First-principles data

1. wurtzite MgSe in P63mc: r²SCAN net spin moment 0.00 μ_B/atom
2. SiO3 in C2/c: r²SCAN net spin moment 0.00 μ_B/atom
3. SnGe3Si4 in I-42m: r²SCAN net spin moment 0.00 μ_B/atom
4. BePt9Ir7Si7 in R3m: r²SCAN net spin moment 0.00 μ_B/atom
5. wurtzite CdS in P63mc: r²SCAN net spin moment 0.00 μ_B/atom
6. CaSrB12O8N8 in C2: HSE06 net spin moment 0.00 μ_B/atom
7. Bi2Cu3La3Sb2 in I213: r²SCAN net spin moment 0.00 μ_B/atom
8. CuS2 in R3m: rev-vdW-DF2 net spin moment 0.00 μ_B/atom